DFT results

Calculations on the interstitial-substitutional C-S pair (S on the Mo site) in molybdenum (Mo) in Im-3m, cubic (108-site supercell, pair distance 2.79 Å, no shared host neighbors, C coordinated to 5 Mo) with r²SCAN yield an off-centre shift of sulfur relative to its lattice site of 0.47 angstrom.